W(110)-(2×1)-O (0.5 ML, threefold hollow sites) after adsorption of 3.5 F atoms/nm², 1.13 nm² cell by r2SCAN+rVV10 (remark: from a provisional projection) -> mean ICOHP prior to modification of the retained back-bonds to O and W neighbours, for surface W later bound to 1 newly introduced F -2.70 eV, average ICOHP of intact back bonds to O and W after modification, for surface W bonded to 1 added F -2.63 eV